{"compound": "amorphous In-Ga-Zn-O (In:Ga:Zn = 2:3:1)", "system": "O atom (bonded to 3 In and 1 Ga; to 2 In and 1 Ga without the defect; 3.76 Å from the defect) at interstitial H (charge -1; as a hydroxyl; nearest metals Ga at 2.3 Å, Zn at 2.5 Å, In at 2.6 Å, Ga at 3.1 Å and In at 3.1 Å)", "method": "r2SCAN", "remark": "not checked against measurements; a learned potential made the glass; metals trap two of the electrons, and in HSE06 such forms are almost never as stable as charge +1; includes a lasting rearrangement of the glass; without the cell's charged background, about 0.2 eV higher per unit of positive charge; with the core hole its sign may differ", "O 1s XPS binding energy shift (initial-state approximation) referenced to the mean of all O sites in the defect-free film [eV]": 0.15, "initial-state O 1s core-level binding energy shift relative to the same atom in the defect-free structure [eV]": 0.58}
{"compound": "reactant complex (RC) of the oxidative addition Mo(C6H6)(CO)2(g) + SiH2Cl2(g) → Mo(SiH2Cl)(C6H6)Cl(CO)2(g)", "system": "spin singlet", "method": "ωB97M-V//ωB97X-D3(BJ)", "remark": "not checked against measurements", "enthalpy relative to the separated reactants at 298 K [kJ/mol]": -169.6}
{"compound": "InGaZnO4 (amorphous, quench rate = 3 K/ps)", "system": "O atom (bonded to 1 In and 2 Ga; 2.98 Å from the defect) at an O vacancy with one H 3.7 Å away (charge -1; as H on metal; the missing O was bonded to 1 In, 1 Ga and 2 Zn; the metals nearest to the vacant site are Ga at 1.2 Å, Ga at 1.7 Å, Ga at 2.8 Å, Zn at 3.0 Å and In at 3.3 Å)", "method": "HSE06 on r2SCAN geometries", "remark": "such values missed their lab check; a learned potential made the glass; it may ionize in a larger cell; metals trap two of the electrons, and in HSE06 such forms are almost never as stable as charge +1", "C_Q(¹⁷O) [MHz]": 4.19}
{"compound": "CCHCHCO* fragmentation step giving CHCHC* + CO* on an Ir(100) slab", "method": "harmonic transition-state theory on rev-vdW-DF2", "remark": "this method missed its lab check on barriers", "log10 kf(200 °C) in s⁻¹": 5.3, "log10 kf(300 °C) in s⁻¹": 6.8, "log10 kf(400 °C) in s⁻¹": 7.8, "lg(k_rev/s⁻¹) at 300 °C, site-normalised, unit coverages": -0.6}
{"compound": "(0001)-oriented β-Si3N4 with surface concentrations of 6.0 × 10¹⁴ NH2/cm² and 6.0 × 10¹⁴ NH/cm²", "system": "C atom (in a molecule with no bond to the surface; bonded to 3 H and C; one of 4 alike) of intact adsorbed SiH2(NEt2)2, coverage = 0.67/nm2", "method": "PBEsol ΔSCF on r2SCAN+rVV10 geometries", "remark": "its lab check passed, but had no case like this", "C 1s core ionization energy (relative to the vacuum level of the surface with no adsorbate, calibrated using one experimental peak) [eV]": 289.24}
{"compound": "reaction Al(CH3)3* → Al(CH3)2* + CH3* on Al-terminated θ-CuAl2(001) precovered with 3.8 (Cp) per nm²", "system": "supercell area of 1.83 nm²", "method": "optB88-vdW//rev-vdW-DF2", "remark": "the same calculation in rev-vdW-DF2 missed its lab check on clean surfaces' barriers; the surface itself rearranges; the barrier may be far too high, as the path may not begin at the reactant's lowest pose; the layer rearranges into a higher form than its reference, and a lower one may exist; the search may have missed a lower arrangement of the layer", "activation energy from the adsorbed reactant [eV]": 1.66}
{"compound": "reaction Ru(CH3)Cp(CO)2* → Ru(CH2)Cp(CO)2* + H* on Ru(0001) precovered with 7.5 NH per nm²", "system": "supercell area of 1.59 nm²", "method": "optB88-vdW//rev-vdW-DF2", "remark": "the same calculation in rev-vdW-DF2 missed its lab check on clean surfaces' barriers; the layer has a lower arrangement that the search missed", "activation energy from the adsorbed reactant [eV]": 1.14, "apparent activation barrier, referenced to the gas-phase reactant [eV]": -0.88, "ΔEa,app (covered − clean), with gas-phase reference states [eV]": 1.37}
{"compound": "InAlP2 (P-4m2) with Be on 12.5% of the In sites (1.4×10²¹ cm⁻³)", "system": "ordered alloy, periodic array of neutral dopants, at the undoped r2SCAN lattice, no spin-orbit coupling", "method": "LAK on r2SCAN geometries", "remark": "the same calculation in HSE06 missed its lab check", "calculated energy gap change due to doping, between the band edges of host character [eV]": 0.016}
{"compound": "OH-terminated amorphous HfO2 (6.7 OH nm⁻²)", "system": "W atom (bonded to 6 Cl, and to O of the surface) of intact adsorbed WCl6, coverage = 0.84/nm2", "method": "r2SCAN on r2SCAN+rVV10 geometries", "remark": "one small patch, and a learned potential made the glass; at best metastable, as a reacted form is lower; a bond of the surface opens", "ground-state QTAIM charge of W [e]": 2.58}
{"compound": "anion-doped polar o-Hf0.5Zr0.5O2 with 3.12% of the anion sites occupied by N and 1.56% of the O sites vacant as charge compensation", "system": "single-domain (111) epitaxial film at -2% in-plane biaxial strain, single Hf16Zr16O61N2 SQS, 1 ∥ long axis, 3 ∥ polarization defined relative to the fluorite phase", "method": "LDA", "remark": "not checked against measurements", "second-order elastic constant C44 [GPa]": 86, "second-order elastic constant C55 [GPa]": 97, "second-order elastic constant C66 [GPa]": 131}
{"compound": "amorphous HfO2 layer between (001)-oriented TiN electrodes", "system": "O atom (bonded to 3 Hf at 2.01 to 2.20 Å; 3.1 Å from the defect's centre; 4.3 Å into the amorphous HfO2 from the electrode's outer plane) at interstitial N (2.2 Å into the amorphous HfO2 from the electrode's outer plane) in a stack", "method": "LAK ΔSCF on r2SCAN geometries", "remark": "atoms' shifts narrowly missed their lab check; one small model of the interface; the stack has a lower, rebuilt form; includes a wider rearrangement of the stack; the shift's zero is unsure by a few tenths of an eV", "O 1s binding energy minus its average over sites 3 to 5.5 Å from the metal in amorphous HfO2 without the defect [eV]": -0.96}
{"compound": "amorphous Ga2O3 (a-Ga2O3)", "system": "O atom (bonded to 3 Ga at 1.88 to 1.94 Å) (the lower in coupling of 2 such), quenched, defect-free, sample ID 7", "method": "HSE06 on r2SCAN geometries", "remark": "such values missed their lab check; a learned potential made the glass", "C_Q(¹⁷O) [MHz]": 6.16}
{"compound": "sapphire (Al2O3)", "system": "nitrogen dopant on an oxygen site paired with a magnesium dopant on an aluminum site, defect charge +3, electron spin 1/2, point symmetry ~C1", "method": "HSE06", "sum of Al atomic spin populations [electrons]": 0.03, "sum of Mg atomic spin populations [electrons]": 0.01, "sum of N atomic spin populations [electrons]": 0.65, "sum of O atomic spin populations [electrons]": 0.31}
{"compound": "amorphous In-Ga-Zn-O (In:Ga:Zn = 3:1:1)", "system": "O atom (neighbours In at 2.09 Å (which has 6 O), In at 2.12 Å (5 O), In at 2.23 Å (5 O), In at 2.53 Å (5 O); 2.55 Å from the defect) at interstitial H (charge -1; as H on metal; nearest metals In at 1.8 Å, In at 2.0 Å, Ga at 3.2 Å, Zn at 3.3 Å and Ga at 3.5 Å)", "method": "HSE06 ΔSCF on r2SCAN geometries", "remark": "not checked against measurements; a learned potential made the glass; usually not the lowest form at this charge; without the cell's charged background, about 0.2 eV higher per unit of positive charge", "XPS chemical shift ΔEb of the O 1s level relative to its mean in the defect-free film [eV]": -0.65}
{"compound": "amorphous In-Ga-Zn oxide (In:Ga:Zn = 2:1:3)", "system": "O atom (bonded to 1 In and 2 Ga; 3.34 Å from the defect) at an O vacancy holding one H (charge -1; as H on metal; the missing O was bonded to 3 In; nearest metals In at 2.1 Å, In at 2.6 Å, In at 2.6 Å, Ga at 2.6 Å and Ga at 3.1 Å)", "method": "r2SCAN", "remark": "not checked against measurements; a learned potential made the glass; the structure isn't a minimum in HSE06; it may ionize in a larger cell; metals trap two of the electrons, and in HSE06 such forms are almost never as stable as charge +1; without the cell's charged background, about 0.2 eV higher per unit of positive charge; with the core hole its sign may differ", "O 1s XPS binding energy shift (initial-state approximation) referenced to the mean of all O sites in the defect-free film [eV]": -0.17, "initial-state O 1s core-level binding energy shift relative to the same atom in the defect-free structure [eV]": -0.06}
{"compound": "(101) surface of α-cristobalite SiO2 with 4.9 Q³ silanols per nm²", "system": "reaction O-AlCl2* + H2O2 → O-AlCl(OOH)* + HCl (co-reactant's ligand exchange; following O-H* + AlCl3 → O-AlCl2* + HCl; the grafted Al is bonded to one O and one OH of the surface), cell area 1.63 nm²", "method": "transition-state theory on HSE06-D3(BJ)//r2SCAN+rVV10", "remark": "r2SCAN+rVV10 missed its lab check on barriers; a higher saddle may lie on the way", "log10 of the gas-surface reaction rate per available site (s⁻¹) at a reactant partial pressure of 1 Torr and 200 °C": -3.3, "log10 of the gas-surface reaction rate per available site (s⁻¹) at a reactant partial pressure of 1 Torr and 300 °C": -2.5, "log10 of the gas-surface reaction rate per available site (s⁻¹) at a reactant partial pressure of 1 Torr and 400 °C": -1.9, "log10(k/s⁻¹) from the adsorbed state at 100 °C": -4.7, "log10(k/s⁻¹) from the adsorbed state at 200 °C": -1.1, "log10(k/s⁻¹) from the adsorbed state at 300 °C": 1.3}